Computed values

CaMgNi4 (F-43m), Au substituting for Ni, 1 in 16; LDA (remark: doubtful: it includes the strain energy of another functional's geometry); substitution energy -0.55 eV